At the r2SCAN on HSE06 geometries level, Ca on Zr's site next to Ta on Zr's site in monoclinic ZrO2 (space group P21/c) (charge -2, spin 1/2, about C1 symmetry, nucleus: Zr with 7 O at 2.06 to 2.27 Å, 3.43 Å from the atom with the most spin) shows a Voronoi spin population of the atom of 0.017 electrons.
According to DFT (r2SCAN), the Be_Al-O_As associate in zinc-blende AlAs (charge 0, C3v symmetry, local vibrational mode: the 3rd highest of 7) (remark: may lie within the host's longitudinal optical band) has a mode frequency (harmonic) of 415 cm-1, a harmonic frequency calculated in the 64-atom host supercell with one k-point of 415 cm-1 and a ¹⁸O-labelled mode wavenumber in the harmonic approximation (label replacing the ¹⁶O of the defect) of 411 cm-1.
According to LAK with a full core hole on r2SCAN geometries, a random O atom in amorphous In-Ga-Zn oxide (In:Ga:Zn = 2:1:1) (defect-free) (remark: such values missed their lab check; a learned potential made the glass) has a photon energy at which the O K-edge absorption cross-section rises to 0.25 Mb (mean of the 6 sites where the absorber is bonded to 3 In, 1 eV broadening, calibrated on the experimental ZnO peak) of 531.12 eV, a mean O K-edge leading-edge position at 0.25 Mb for the 7 sites with 3 In and 1 Ga in the first coordination shell (1 eV broadening, calibrated to the experimental ZnO peak position) of 532.03 eV, a mean O K-edge leading-edge position at 0.25 Mb for the 7 sites with 3 In and 1 Zn in the first coordination shell (1 eV broadening, calibrated to the experimental ZnO peak position) of 531.56 eV, a photon energy at which the O K-edge absorption cross-section rises to 0.25 Mb (mean of the 7 sites where the absorber is bonded to 4 In, 1 eV broadening, calibrated on the experimental ZnO peak) of 531.50 eV, a mean O K-edge leading-edge position at 0.25 Mb for the 6 sites with 1 In and 2 Ga in the first coordination shell (1 eV broadening, calibrated to the experimental ZnO peak position) of 532.31 eV and a mean O K-edge absorption onset over the 4 sites bonded to 1 In, 2 Ga and 1 Zn (cross-section threshold 0.25 Mb, 1 eV broadening, calibrated to the measured ZnO peak) of 532.51 eV.
At the r2SCAN+rVV10 level, Zn/Nb(110) (single adatom) (remark: this method missed its lab check on metal adatoms) shows an adsorption energy relative to the free atom (negative = bound) of -1.725 eV.